formula  system  method  remark  result
surface reaction SiClI* → SiI* + Cl* on the Si-terminated PtSi(011) surface (axes b < a < c)  -  harmonic transition-state theory on r²SCAN+rVV10//rev-vdW-DF2  the same calculation in rev-vdW-DF2 missed its lab check on barriers  log10(k$_1$/s⁻¹), forward step, T = 200 °C 9.7; log10(k$_1$/s⁻¹), forward step, T = 300 °C 10.2; log10(k$_1$/s⁻¹), forward step, T = 400 °C 10.6; log10 of the backward rate constant in site⁻¹ s⁻¹ at 300 °C and unit coverages 4.7
CH$_2$CHCH$_2$(ads) → CH$_2$CHCH(ads) + H(ads) on the Ru(0001) surface  -  harmonic transition-state theory on RPBE//rev-vdW-DF2  -  log10(k$_1$/s⁻¹), forward step, T = 200 °C 10.2; log10(k$_1$/s⁻¹), forward step, T = 300 °C 10.7; log10(k$_1$/s⁻¹), forward step, T = 400 °C 11.0; log10 of the backward rate constant in site⁻¹ s⁻¹ at 300 °C and unit coverages 7.7
elementary step cyclo[CCCH$_2$CHCHCHCHCH$_2$]* → cyclo[CCCH$_2$CHCHCHCHCH]* + H* on the Al/Ir-terminated IrAl(110) surface  -  harmonic transition-state theory on RPBE//rev-vdW-DF2  -  log10(k$_1$/s⁻¹), forward step, T = 200 °C -3.2; log10(k$_1$/s⁻¹), forward step, T = 300 °C -0.3; log10(k$_1$/s⁻¹), forward step, T = 400 °C 1.8; log10 of the backward rate constant in site⁻¹ s⁻¹ at 300 °C and unit coverages -0.8
dissociation of adsorbed SiICH₂CHCH₂ into adsorbed SiCH₂CHCH₂ and an adsorbed I atom on Ni-terminated δ-Ni₂Si(100) (axes b < a < c)  -  harmonic transition-state theory on optB88-vdW//rev-vdW-DF2  the same calculation in rev-vdW-DF2 missed its lab check on barriers  log10(k$_1$/s⁻¹), forward step, T = 200 °C 11.7; log10(k$_1$/s⁻¹), forward step, T = 300 °C 11.9; log10(k$_1$/s⁻¹), forward step, T = 400 °C 11.9; log10 of the backward rate constant in site⁻¹ s⁻¹ at 300 °C and unit coverages 7.2
the reaction Rh(CH3C(O)CHC(CH2)O)(acac)2* → Rh(acac)2* + CH3C(O)CHC(CH2)O* on Si-terminated MnP-type RhSi(011) (axes b < a < c)  acac: acetylacetonate  harmonic transition-state theory on r²SCAN+rVV10//rev-vdW-DF2  the same calculation in rev-vdW-DF2 missed its lab check on barriers; the barrier may be too low, as DFT didn't follow the whole path; the saddle is mainly another motion than the bond's breaking  log10(k$_1$/s⁻¹), forward step, T = 200 °C -0.7; log10(k$_1$/s⁻¹), forward step, T = 300 °C 1.7; log10(k$_1$/s⁻¹), forward step, T = 400 °C 3.4; log10 of the backward rate constant in site⁻¹ s⁻¹ at 300 °C and unit coverages -13.2
the reaction Cu(P(CH3)3)(acac)* → Cu(acac)* + P(CH3)3* on Al-terminated θ-CuAl2(001)  acac: acetylacetonate  harmonic transition-state theory on optB88-vdW//rev-vdW-DF2  the same calculation in rev-vdW-DF2 missed its lab check on barriers; a bond is so stretched that an adsorbate may be little more than its pieces; the barrier may be far too high, as the path may not begin at the reactant's lowest pose  log10(k$_1$/s⁻¹), forward step, T = 200 °C 6.2; log10(k$_1$/s⁻¹), forward step, T = 300 °C 7.3; log10(k$_1$/s⁻¹), forward step, T = 400 °C 8.0
the reaction N2H4* → 2 NH2* on Mo(110)  -  harmonic transition-state theory on rev-vdW-DF2  this method missed its lab check on barriers  log10(k$_1$/s⁻¹), forward step, T = 200 °C 11.2; log10(k$_1$/s⁻¹), forward step, T = 300 °C 11.6; log10(k$_1$/s⁻¹), forward step, T = 400 °C 11.9; log10 of the backward rate constant in site⁻¹ s⁻¹ at 300 °C and unit coverages -12.5; log10 of the reactive uptake coefficient per gas-surface collision at T = 300 °C 0.0
the reaction NH3* + F* → NH2* + HF* on N/Ti-terminated TiN(100)  -  harmonic transition-state theory on r²SCAN+rVV10//rev-vdW-DF2  the same calculation in rev-vdW-DF2 missed its lab check on barriers; freeing the products takes more than this barrier; a lower minimum lies just before the saddle; a reactant or product has no intact minimum  log10 of the site-normalized forward rate constant in s⁻¹ at unit coverages, 200 °C -5.6; log10 of the site-normalized forward rate constant in s⁻¹ at unit coverages, 300 °C -2.2; log10 of the site-normalized forward rate constant in s⁻¹ at unit coverages, 400 °C 0.1
the reaction CH3CH(CH3)C(CH3)CH3* → CH3C(CH3)C(CH3)CH3* + H* on Ru/Si-terminated CsCl-type RuSi(110)  -  harmonic transition-state theory on optB88-vdW//rev-vdW-DF2  the same calculation in rev-vdW-DF2 missed its lab check on barriers  log10(k$_1$/s⁻¹), forward step, T = 200 °C 11.2; log10(k$_1$/s⁻¹), forward step, T = 300 °C 11.8; log10(k$_1$/s⁻¹), forward step, T = 400 °C 12.2; log10 of the backward rate constant in site⁻¹ s⁻¹ at 300 °C and unit coverages 12.2
splitting of chemisorbed CH$_3$CH$_2$CH$_2$ into adsorbed CH$_3$CH$_2$CH and a hydrogen adatom on Al-terminated RuAl(100)  -  harmonic transition-state theory on r²SCAN+rVV10//rev-vdW-DF2  the same calculation in rev-vdW-DF2 missed its lab check on barriers  log10(k$_1$/s⁻¹), forward step, T = 200 °C -5.6; log10(k$_1$/s⁻¹), forward step, T = 300 °C -2.4; log10(k$_1$/s⁻¹), forward step, T = 400 °C -0.1; log10 of the backward rate constant in site⁻¹ s⁻¹ at 300 °C and unit coverages 6.1
reaction hfac* → CHC(CF3)O* + CF3CO* on Rh(111)  hfac: hexafluoroacetylacetonate  harmonic transition-state theory on rev-vdW-DF2  this method missed its lab check on barriers  log10(k$_1$/s⁻¹), forward step, T = 200 °C 6.4; log10(k$_1$/s⁻¹), forward step, T = 300 °C 7.7; log10(k$_1$/s⁻¹), forward step, T = 400 °C 8.6; log10 of the backward rate constant in site⁻¹ s⁻¹ at 300 °C and unit coverages 5.8
fragmentation of adsorbed SiCl$_2$SiCl$_3$ into SiCl$_3$ and SiCl$_2$ adspecies on Si-terminated NiSi$_2$(111)  -  harmonic transition-state theory on r²SCAN+rVV10//rev-vdW-DF2  the same calculation in rev-vdW-DF2 missed its lab check on barriers; further bonds break past the saddle  log10(k$_1$/s⁻¹), forward step, T = 200 °C 5.2; log10(k$_1$/s⁻¹), forward step, T = 300 °C 6.5; log10(k$_1$/s⁻¹), forward step, T = 400 °C 7.5; log10 of the backward rate constant in site⁻¹ s⁻¹ at 300 °C and unit coverages 4.1
BN_ads → B_ads + N_ads on NbSi$_2$(10-12), Si-terminated  -  harmonic transition-state theory on optB88-vdW//rev-vdW-DF2  the same calculation in rev-vdW-DF2 missed its lab check on barriers; the surface itself rearranges  log10(k$_1$/s⁻¹), forward step, T = 200 °C 3.8; log10(k$_1$/s⁻¹), forward step, T = 300 °C 5.4; log10(k$_1$/s⁻¹), forward step, T = 400 °C 6.6; log10 of the backward rate constant in site⁻¹ s⁻¹ at 300 °C and unit coverages 4.0
the reaction CHCO* → CHC* + O* on Ir(111)  -  harmonic transition-state theory on rev-vdW-DF2  this method missed its lab check on barriers  log10(k$_1$/s⁻¹), forward step, T = 200 °C -8.1; log10(k$_1$/s⁻¹), forward step, T = 300 °C -4.5; log10(k$_1$/s⁻¹), forward step, T = 400 °C -1.9; log10 of the backward rate constant in site⁻¹ s⁻¹ at 300 °C and unit coverages 1.3
dissociation of SiCl$_2$N(C(CH$_3$)(NCH(CH$_3$)$_2$))(CH(CH$_3$)$_2$)* into iPr-amd* and SiCl$_2$* on Si-terminated CoSi$_2$(111)  iPr-amd: N,N'-diisopropylacetamidinate  harmonic transition-state theory on optB88-vdW//rev-vdW-DF2  the same calculation in rev-vdW-DF2 missed its lab check on barriers  log10(k$_1$/s⁻¹), forward step, T = 200 °C 1.7; log10(k$_1$/s⁻¹), forward step, T = 300 °C 3.6; log10(k$_1$/s⁻¹), forward step, T = 400 °C 4.9; log10 of the backward rate constant in site⁻¹ s⁻¹ at 300 °C and unit coverages 4.3
reaction TaH3(Cp)* → TaH2(Cp)* + H* on Si-terminated TaSi2(10-12)  -  harmonic transition-state theory on r²SCAN+rVV10//rev-vdW-DF2  the same calculation in rev-vdW-DF2 missed its lab check on barriers; the surface itself rearranges  log10(k$_1$/s⁻¹), forward step, T = 200 °C 9.1; log10(k$_1$/s⁻¹), forward step, T = 300 °C 9.8; log10(k$_1$/s⁻¹), forward step, T = 400 °C 10.4; log10 of the backward rate constant in site⁻¹ s⁻¹ at 300 °C and unit coverages 3.9